Calculated properties

We ran MEAM (force field) on Pt₇Ni₂ (space group P3̄1m) (at 7.5 gigapascals) and found that its wavenumber of the lowest-lying optical phonon at the Brillouin zone centre (negative if imaginary) is 79.32 cm⁻¹. When SrNi₂In₂ (space group I4/mmm) is calculated with HSEsol, the wavenumber of the lowest-lying optical phonon at the Brillouin zone centre (negative if imaginary) is 95.66 cm⁻¹. We ran DFT-r2SCAN on YAgOS (space group R-3m) and found that its wavenumber of the lowest-lying optical phonon at the Brillouin zone centre (negative if imaginary) is 75.62 cm⁻¹. When TiPd2 (space group I4/mmm) (+3% uniaxial strain along [100]) is calculated with EAM (force field), the wavenumber of the lowest-lying optical phonon at the Brillouin zone centre (negative if imaginary) is 152.6 cm⁻¹. We ran DFT-PBEsol on TiRh₂Ga (space group I4/mmm) and found that its wavenumber of the lowest-lying optical phonon at the Brillouin zone centre (negative if imaginary) is 148.1 cm⁻¹, its phonon resistivity ρ_ph perpendicular to c at room temperature is 107.2 μΩ·cm, its phonon resistivity ρ_ph parallel to c at room temperature is 8.474 μΩ·cm, its electron-phonon coupling constant λ is 0.319 and its 300 K electron mean free path is 10.65 nm. We ran DFT-r2SCAN on Si₂CN₄ (space group Aea2) (+1% biaxial strain parallel to (001)) and found that its wavenumber of the lowest-lying optical phonon at the Brillouin zone centre (negative if imaginary) is 117.9 cm⁻¹, its one-third of the trace of the high-frequency dielectric tensor is 3.351 and its isotropically averaged refractive index n(λ → ∞) is 1.831. When InAl₄BiSb₄ (space group Cm) is calculated with PET-MAD-S 1.6+D3(BJ) (machine-learned potential), the wavenumber of the lowest-lying optical phonon at the Brillouin zone centre (negative if imaginary) is 40.50 cm⁻¹. We ran DFT-PBEsol on Pd₂Ga₂Ge (space group P3̄m1) and found that its wavenumber of the lowest-lying optical phonon at the Brillouin zone centre (negative if imaginary) is 89.39 cm⁻¹, its phonon resistivity ρ_ph perpendicular to c at room temperature is 14.89 μΩ·cm, its phonon resistivity ρ_ph parallel to c at room temperature is 31.93 μΩ·cm, its electron-phonon coupling constant λ is 0.428 and its 300 K electron mean free path is 8.318 nm. We ran DFT-HSE06 on NaGeO₆I (space group P312) and found that its wavenumber of the lowest-lying optical phonon at the Brillouin zone centre (negative if imaginary) is 144.1 cm⁻¹. When ordered Hg₀.₈Cd₀.₂S (space group R3m) is calculated with DFT-PBEsol, the wavenumber of the lowest-lying optical phonon at the Brillouin zone centre (negative if imaginary) is 19.59 cm⁻¹ and the phonon thermal conductivity perpendicular to the c-axis at room temperature is 1.588 W/(m·K). We ran MACE-MPA-0 (machine-learned potential) on RbLiCdO₂ (space group P3m1) and found that its wavenumber of the lowest-lying optical phonon at the Brillouin zone centre (negative if imaginary) is 66.26 cm⁻¹. We ran vdW-DF3-opt1 on pyrite-type SiO₂ (space group Pa3̄) and found that its wavenumber of the lowest-lying optical phonon at the Brillouin zone centre (negative if imaginary) is 324.4 cm⁻¹.